According to TASK, a V_O+2H defect near the interface of Al2O3 on GaAs(001) with an Ga-terminated surface (0.1 Å into the amorphous Al2O3 from interface 1, the upper cation-terminated (001) face of GaAs against Al2O3) (remark: one site in one model; one charge is only metastable; the passivant doesn't stay bonded at the defect; includes a wider rearrangement of the stack; the same calculation in HSE06 missed its lab check) has a transition level above valence band of GaAs (+4/+2) of -0.18 eV and a transition level above valence band of GaAs (+3/+2) of -0.85 eV.